DFT results

| Formula | Space group | Case | Theory | Remark | Result | observed |
|---|---|---|---|---|---|---|
| Al4SSeTe2 | P3m1 | (0001) biaxial strain, ε∥ = +1.6%, ε⊥ = 0 | PBE+D3(BJ) | without LO-TO splitting | top optical phonon 448 cm⁻¹ | - |
| Pb3W2O9 (lead tungsten oxide) | R-3c | in the Ba3W2O9 lattice | LDA | - | mean distance to the nearest neighbour 2.028 Å; mean distance from the Pb site to its 12 nearest neighbours 2.884 Å | - |
| KLaRuO4 (potassium lanthanum ruthenium oxide) | I4mm | under biaxial strain of +1.5% in the (001) plane | PBEsol | - | volume 13.5 Å³ per atom | - |
| InScO2 | P63/mmc | - | MACE-MPA-0 (machine-learned potential) | without LO-TO splitting | top optical phonon 533 cm⁻¹ | - |
| hcp Ni | P63/mmc | - | MS2 | - | density of states within about 0.2 eV of the Fermi level 0.933 states/eV per atom; spin polarisation near the Fermi level -66.46 %; largest spin moment on one atom 0.780 μB | Ni (fcc, Fm-3m): ordered moment 0.6 μB (for Ni, 0 K, neutron diffraction) |
| niobium phosphide (NbP) | P-6m2 | - | PBEsol | doubtful | density of states within about 0.2 eV of the Fermi level 0.262 states/eV per atom | - |
| HfTaC2 | Cm | -3% biaxial strain in the (001) plane | MACE-MPA-0 (machine-learned potential) | - | energy relative to the unstrained cell 51.25 meV/atom; mean in-plane stress, positive in tension -24.32 GPa | - |
| Cd2SSe | - | 2D form | r2SCAN | without LO-TO splitting | top optical phonon 232 cm⁻¹ | - |
| boron arsenide (BAs) | - | 2D form | PBE | without LO-TO splitting | top optical phonon 815 cm⁻¹ | - |
| In3AlO6 | R3 | - | SevenNet-0 (machine-learned potential) | - | energy of formation -1.91 eV per atom | - |
| B2 RhY | Pm-3m | uniaxial [001] strain of -1.5% | PET-OMAD-S (machine-learned potential) | without LO-TO splitting | top optical phonon 149 cm⁻¹ | - |
| Mo4SeTe7 | P3m1 | uniaxial [1-100] strain of -0.5% | LDA | doubtful: the k-points may have missed a band edge, or a crossing of bands | mean electron mass 0.55 electron masses | - |